Simulation summary

With SevenNet-l3i5 (machine-learned potential), we obtain for the cesium rubidium manganese bromide CsRbMn₂Br₆ (P6̄m2) (remark: not the ground state) a formation energy of -1.33 eV per atom.

With PBEsol, we obtain for the Mg-Pd-Zn compound Mg₂Pd₃Zn₄ (C2/m) a formation energy of -0.47 eV per atom.

With optPBE-vdW, we obtain for MgHg4Te5 (R3m) (remark: doubtful: it includes the strain energy of another functional's geometry) a formation energy of -0.23 eV per atom.

Calculations on the Ba-Mg-Pt-Al compound BaMgPt₂Al (I4̄m2) with rVV10 (remark: doubtful: it includes the strain energy of another functional's geometry) yield a formation energy of -0.88 eV per atom.

Calculations on the scandium titanium arsenide Sc₅TiAs₆ (C2/m) with r2SCAN yield a formation energy of -1.51 eV per atom.

Calculations on the Co-Ni-Sn compound CoNi₂Sn₄ (C2/m) with PET-OMat-S (machine-learned potential) yield a formation energy of -0.18 eV per atom.

With LDA, we obtain for Al3B3As4Sb2 (P3m1) (remark: doubtful: it includes the strain energy of another functional's geometry) a formation energy of 0.13 eV per atom.

With r2SCAN+rVV10, we obtain for the Hf-Zr-Ag compound HfZr₄Ag (P4/mmm) a formation energy of -0.01 eV per atom.

With PET-MAD-S 1.6+D3(BJ) (machine-learned potential), we obtain for Cu₂YLaS₂Te₂ (Pc) a formation energy of -1.47 eV per atom.

Calculations on BaCaZn2Sn2 (P-3m1) with r2SCAN (remark: doubtful: it includes the strain energy of another functional's geometry) yield a formation energy of -0.58 eV per atom.

Calculations on the tantalum platinum germanide Ta₂PtGe₂ (C2/m) with vdW-DF3-opt2 yield a formation energy of -0.27 eV per atom.

Calculations on TiHfCN (P4/mmm) with PBEsol yield a formation energy of -1.49 eV per atom.

With vdW-DF2, we obtain for Cd₂RbCsSbAs (P1) (remark: doubtful: it includes the strain energy of another functional's geometry) a formation energy of -0.38 eV per atom.

Calculations on the calcium silver tin sulfide CaAg₂SnS₄ (I4̄2m) with HSE06 yield a formation energy of -0.80 eV per atom.

With LDA, we obtain for the manganese copper telluride MnCu₃Te₄ (P4̄3m) a formation energy of -0.05 eV per atom.

Calculations on the barium iridium gallium oxide BaIrGaO₆ (P312) with HSE06 (remark: doubtful: it includes the strain energy of another functional's geometry) yield a formation energy of -1.36 eV per atom.

Calculations on the Ba-Mg-Al-Ga compound Ba₂Mg₂AlGa (Imma) with r2SCAN yield a formation energy of -0.28 eV per atom.

With vdW-DF-cx, we obtain for the Ca-Mg compound Ca₃Mg₄ (I4/mmm) (remark: doubtful: it includes the strain energy of another functional's geometry) a formation energy of -0.06 eV per atom.

With LAK, we obtain for SnGe₂SiSeS₇ (P1) (remark: doubtful: it includes the strain energy of another functional's geometry) a formation energy of -0.52 eV per atom.

Calculations on Ag5Cu3 (I4mm) with OFR2 (remark: doubtful: it includes the strain energy of another functional's geometry) yield a formation energy of 0.08 eV per atom.

With MACE-MPA-0 (machine-learned potential), we obtain for Y₂Ge₂O₇ (C2/m) a formation energy of -2.77 eV per atom.

Calculations on the Ta-Ir compound Ta₈Ir (I4/mmm) with PET-OMAD-S (machine-learned potential) yield a formation energy of -0.18 eV per atom.

Calculations on Ru₂CaGeAs (I4mm) with vdW-DF3-opt2 (remark: doubtful: it includes the strain energy of another functional's geometry) yield a formation energy of -0.57 eV per atom.

Calculations on Si₆CSn₃Ge₂ (C2) with PBEsol yield a formation energy of 0.24 eV per atom.